| compound | symmetry | system | method | remark | result | measured |
|---|---|---|---|---|---|---|
| Mo3ReS5Se3 | P3m1, no. 156 | +1.6% biaxial strain parallel to (0001), zero out-of-plane strain | PBE+D3(BJ) | - | mean distance to the nearest neighbour 2.440 Å; shortest distance from S to its first shell of neighbours 2.391 Å; longest distance from S to its first shell of neighbours 2.417 Å | - |
| PtPdGeSi | Pm, no. 6 | uniaxial strain ∥ [100]: -2% | PBEsol | - | density of states within about 0.2 eV of the Fermi level 0.250 states/eV per atom; energy relative to the unstrained cell 3.241 meV/atom; uniaxial stress, positive in tension -3.334 GPa | - |
| PtCuAl | F-43m, no. 216 | - | RPBE | - | volume 16.4 Å³ per atom | - |
| PdCuNiSn | F-43m, no. 216 | - | vdW-DF | - | volume 15.9 Å³ per atom | - |
| MoAsI | Pnma, no. 62 | at 4 GPa | PBE+D3(BJ) | - | volume 21.0 Å³ per atom | - |
| LiAg2 | P-62m | -1.2% uniaxial strain along [1-100] | PBE | - | mean transverse strain 0.363 % | - |
| Rb4AgCl5 | Immm, no. 71 | - | PW91 | doubtful: it includes the strain energy of another functional's geometry | energy of formation -1.67 eV per atom | - |
| HfSnS2Se2 | - | nanosheet | PBEsol | - | lattice constant a 3.640 Å; lattice constant b 6.473 Å; mean distance to the nearest neighbour 2.587 Å; height between the outermost atoms 3.269 Å; shortest distance from S to its first shell of neighbours 2.544 Å; longest distance from S to its first shell of neighbours 2.577 Å | - |
| 6H-SiC | - | - | PBEsol | - | calculated smallest direct gap 3.015 eV | SiC (cubic, F-43m): smallest direct gap 6.0 eV (300 K) |
| NbTe2 | - | sheet | r2SCAN | doubtful: it includes the strain energy of another functional's geometry | energy of formation -0.49 eV per atom | - |
| Ga2AlNAs2 | P3m1 | - | PBEsol | - | density 4.906 g/cm³; mean distance to the nearest neighbour 2.182 Å; lattice constant a 3.746 Å; lattice constant c 9.200 Å; mean distance from the N site to its 4 nearest neighbours 2.134 Å | - |
| ZrTi3O8 | C222 | +2.4% biaxial strain in the (010) plane | r2SCAN | - | volume 12.3 Å³ per atom | - |
| MgCd2ZnO4 | Pm, no. 6 | biaxial ε_∥ = -1.6%, (100) plane | PBE+D4 | - | mean electron mass 0.14 electron masses | - |
| Bi4AsO4I | C2/m, no. 12 | +2.25% strain along the [100] axis, no transverse cell relaxation | PBEsol+D3(BJ) | - | energy relative to the unstrained cell 3.559 meV/atom; uniaxial stress, positive in tension 2.561 GPa | - |
| Sn3SeTe2 | P-3m1, no. 164 | biaxial ε_∥ = -2.25%, (0001) plane | PBEsol | - | volume 28.8 Å³ per atom | - |
| ordered Si0.5Sn0.5 | Pmma, no. 51 | biaxial ε_∥ = +1.5%, (001) plane | PBE | - | lattice constant a 4.273 Å; lattice constant b 4.365 Å; lattice constant c 6.046 Å; density 4.322 g/cm³; mean distance to the nearest neighbour 2.559 Å; shortest distance from Sn to its first shell of neighbours 2.641 Å | - |